formula  space group  method  result
Ca2AlMoO6  P21/c, no. 14  r²SCAN+U  calculated minimum direct band gap 1.18 eV
LiMn2F6  C2/c, no. 15  DFT-PBE  maximum local moment m_max 3.98 Bohr magnetons; μ_0M_s 0.00 T; energy advantage of parallel spin alignment over the best alternative arrangement -7 meV per magnetic atom